When ordered HfTa1.5Nb0.5C3 (Pm) is calculated with LDA, the density of states N(E) averaged over approximately EF ± 0.4 eV is 0.287 states/eV per atom.
We ran LDA on PdNi2Si3 (P4mm) (+2% uniaxial strain along [100], other dimensions held) and found that its density of states N(E) averaged over approximately EF ± 0.4 eV is 0.280 states/eV per atom, its energy difference ΔE with respect to the unstrained lattice is 2.797 meV atom⁻¹ and its applied uniaxial stress (σ > 0 for tension) is 3.813 GPa.
When TiRu3O8 (Immm) (+0.8% biaxial strain parallel to (001)) is calculated with r2SCAN, the density of states N(E) averaged over approximately EF ± 0.4 eV is 0.642 states/eV per atom, the energy difference ΔE with respect to the unstrained lattice is 2.309 meV atom⁻¹ and the average in-plane normal stress (+ tensile, − compressive) is 4.717 GPa.
We ran WC on TiMoN2 (P-6) (+1.5% biaxial strain parallel to (0001)) and found that its density of states N(E) averaged over approximately EF ± 0.4 eV is 0.186 states/eV per atom.